crystal	space group	system	functional	result
RbAlHf2S5O	#38	-	SevenNet-l3i5+D3(BJ) (machine-learned potential)	volume 23 A^3/atom
In2GaSe3	Cm	-	PET-OMat-S+D3(BJ) (machine-learned potential)	bulk modulus B 28 GPa
CdHg2Te3	#156	As incorporated on the Te sublattice (As(Te)) (next to 4 Hg), 1 of 12 replaced	GGA-PBE	substitution energy 1.0 eV
CuCoAl2	#123	neutral Co on the Al site (Co(Al)), supercell size: 32 atoms	LDA	average displacement of first-nearest-neighbor atoms away from the defect site -0.024 angstrom; maximum host-atom displacement 0.079 angstrom